DFT results

| formula | symmetry | system | theory | remark | highest optical phonon frequency at Γ [cm-1] |
|---|---|---|---|---|---|
| HfNi4 | I4/m | - | MACE-MPA-0 (machine-learned potential) | without LO-TO splitting | 193 |
| InAl4SbAs4 | R3m | -1% biaxial strain in the (11-20) plane | PBEsol | without LO-TO splitting | 378 |
| NbIrTiAl | F-43m | - | HSE06 | not the ground state; without LO-TO splitting | 318 |
| CdHg2Zn2S5 | Imm2 | - | Stillinger-Weber (force field) | without LO-TO splitting | 449 |